Simulation summary

formula	system	method	remark	result
the aqueous cleavage of the Si-Cl bond of SiH(SiH3)2-Cl (a cluster model of silicon after a halogen's etch) by HF2⁻	3 further explicit waters, etchant at 1 mol/L, associative path	PBE0-D3(BJ)/SMD//B3LYP-D4	this method missed its lab check; the change with temperature is unreliable; rough, as its top isn't a saddle	log10 of the Eyring rate constant per bond (s⁻¹) at 80 °C and 1 M etchant 5.5
NH3-induced splitting of Si(OH)3-OSiH3 (SiO2 model cluster) at its Si–O bond under aqueous conditions	3 added explicit waters, c(etchant) = 1 mol/L, along the associative path	PBE0-D3(BJ)/SMD//B3LYP-D4	this method missed its lab check; the change with temperature is unreliable	log10 of the Eyring rate constant per bond (s⁻¹) at 80 °C and 1 M etchant -4.9
H3PO4-mediated hydrolytic cleavage of the Si–Si bond of the silicon model cluster SiH(SiH3)(OH)-SiH3 in water	3 added explicit waters, c(etchant) = 1 mol/L, along the associative path	DLPNO-CCSD(T)/CBS//B3LYP-D4 plus ωB97M-V/SMD solvation	this method missed its lab check; the change with temperature is unreliable	log10 of the Eyring rate constant per bond (s⁻¹) at 80 °C and 1 M etchant -7.3; log10 of the Eyring rate constant per bond (s⁻¹) at 160 °C and 1 M etchant -5.5
aqueous cleavage of the Sn-O bond of Sn(CH3)(OH)2-OSn(OH)2CH3 (a cluster model of a tin-oxo resist) by H2O2 (keeping its O-O bond)	3 additional explicit water molecules, 1 M etchant, pathway in which the metal first binds the incoming group	PBE0-D3(BJ)/SMD//B3LYP-D4	this method missed its lab check; the change with temperature is unreliable; the metal has fewer neighbors than in many solids, so may react far more easily than its film; the metal may hold too few waters; ωB97M-V's barriers on metals are below measured ones; forms with a further bridge, which can be much lower, were left out	log10 of the Eyring rate constant per bond (s⁻¹) at 80 °C and 1 M etchant 8.5
cleavage of the Si–Si bond in the Si cluster model Si(SiH3)F2-SiH3 by aqueous HF2⁻	3 added explicit waters, c(etchant) = 1 mol/L, along the associative path	PBE0-D3(BJ)/SMD//B3LYP-D4	this method missed its lab check; the change with temperature is unreliable	log10 of the Eyring rate constant per bond (s⁻¹) at 80 °C and 1 M etchant 1.1
splitting of the Si–O linkage of Si(OSiH3)2(NH2)-OSiH3 (a molecular model of silicon oxynitride) by a molecule of H3PO4 in aqueous media	3 added explicit waters, c(etchant) = 1 mol/L, along the associative path	LC-ωPBE-D3(BJ)/SMD//B3LYP-D4	this method missed its lab check; the change with temperature is unreliable; probably overstates the barrier, as another protonated group would leave first	log10 of the Eyring rate constant per bond (s⁻¹) at 80 °C and 1 M etchant 4.9; log10 of the Eyring rate constant per bond (s⁻¹) at 160 °C and 1 M etchant 4.8
SiH(GeH3)(SiH3)–GeH3 + H2O (aqueous Si–Ge cleavage, SiGe cluster model)	associative route in pure H₂O, 3 explicit waters in addition to the reactants	r2SCAN-D4/SMD//B3LYP-D4	this method missed its lab check; the change with temperature is unreliable; rough, as its top isn't a saddle; ωB97M-V's barriers for Ge and SiGe are far above those from measured etch rates	base-10 logarithm of the per-bond Eyring rate (s⁻¹) in neat water at 80 °C -5.9; base-10 logarithm of the per-bond Eyring rate (s⁻¹) in neat water at 160 °C -3.8
aqueous cleavage of the Ge-Ge bond of GeH2(GeH3)-GeH3 (a cluster model of germanium) by two HF	3 more waters included explicitly, 1 mol dm⁻³ etchant with its components already associated, proceeds directly with no adduct	LC-ωPBE-D3(BJ)/SMD//B3LYP-D4	this method missed its lab check; the change with temperature is unreliable; ωB97M-V's barriers for Ge and SiGe are far above those from measured etch rates	base-10 logarithm of the per-bond Eyring rate in s⁻¹ at 80 °C and a pre-associated etchant concentration of 1 mol L⁻¹ -14.4